Simulation summary

Cd2TeSe (P-4m2); DFT-PBE; energy of mixing from CdTe and CdSe in the F-43m structure: 13.93 meV/atom
Cd4Te3Se (P-43m); bond-order (force field); energy of mixing from CdTe and CdSe in the F-43m structure: 9.449 meV/atom
Cd4TeSe3 (P-43m); bond-order (force field); energy of mixing from CdTe and CdSe in the F-43m structure: 4.681 meV/atom